NaLa2TlSe3S (C2/m) (C2/m order with 42% unlike pairs) was studied in r²SCAN, where its ΔEf equals -1.86 eV/atom.
Within GGA-PBEsol, Cu2HgSiSeS2Te (Cm) is found to have a ΔEf of -0.29 eV/atom.
When KUO3 (Pm-3m) is measured, the formation enthalpy is -1522.9 kJ/mol, or -3.1568 eV/atom (powder, 298.15 K, solution calorimetry). KUO3 (Pm-3m) was studied in HSE, where its ΔEf equals -3.17 eV/atom.
Measurements on Fe3Si (Fm-3m) find a formation enthalpy of -93.8 kJ/mol (298 K). Within r²SCAN, gupeiite (triiron silicide) is found to have a ΔEf of -0.20 eV/atom.
Ga2CuIr2FeTi2 (P-4m2) was studied in GGA-PBEsol, where its ΔEf equals -0.54 eV/atom.
Ir4P4Se3S (R3) was studied in SCAN, where its ΔEf equals -0.76 eV/atom.
Ca2Pb4Se3S3 (P2/m) was studied in LDA, where its ΔEf equals -1.09 eV/atom.
Au4In2SbAs (I4/mmm) was studied in LDA (remark: doubtful: it includes the strain energy of another functional's geometry), where its ΔEf equals -0.07 eV/atom.
Within HSE, NbRb3Te4 (I-43m) is found to have a ΔEf of -0.90 eV/atom.
Within GGA-PBEsol, NiPt2Cu3 (Pmmm) is found to have a ΔEf of -0.08 eV/atom.
Within r²SCAN, In2Ga2PAs3 (Cc) (P1 order with 58% unlike pairs) is found to have a ΔEf of -0.40 eV/atom.
C3H3BrN2O3 (P21/m) was studied in rVV10, where its ΔEf equals -0.15 eV/atom.